HSE06-D3(BJ)//r2SCAN+rVV10 run on non-crystalline SiO2 carrying 4.1 Si-CH3 moieties per nm², etch step (*O)3Si(CH3) + HF(g) + NH3(g) → (*O)2SiF(CH3) + *OH + NH3(g) (HF breaking the Si-O back bond, with NH3 as the proton's relay), at the Si that starts bonded to O at 1.61, O at 1.64, O at 1.66 and C at 1.84 Å, whose 1.66 Å bond breaks, 1.45 nm² cell (remark: one patch of a glass that a learned potential made; one site of one small amorphous model) finished: theoretical gap of the thin slab with its surface states (before the step) = 6.96 eV, highest occupied level of the slab (before the step, relative to vacuum) = -7.94 eV, lowest unoccupied level of the slab (before the step, relative to vacuum) = -0.98 eV
HSE06-D3(BJ)//r2SCAN+rVV10 run on Si(111) with a monolayer of H (one on each outermost Si atom), etch step (*Si)SiH(OH)2 + HF(g) → *SiH + SiHF(OH)2(g) (HF breaking the last Si-Si back bond), 1.15 nm² cell (remark: its k-points omit Γ, so the gap may be too wide) finished: theoretical gap of the thin slab with its surface states (before the step) = 1.85 eV, highest occupied level of the slab (before the step, relative to vacuum) = -5.15 eV, lowest unoccupied level of the slab (before the step, relative to vacuum) = -3.29 eV, theoretical gap of the thin slab with its surface states (at the transition state) = 1.86 eV, theoretical gap of the thin slab with its surface states (after the step, with any gaseous product gone) = 1.85 eV, highest occupied level of the slab (after the step, with any gaseous product gone, relative to vacuum) = -5.29 eV